Computed values

GGA-PBEsol gives SrRhSi3 (I4mm) a formation energy of -0.68 eV/atom.